{"formula": "C2 Ge3 Sn3", "sg": "No. 160", "xc": "DFT-HSE06", "volume [Å³ per atom]": 20}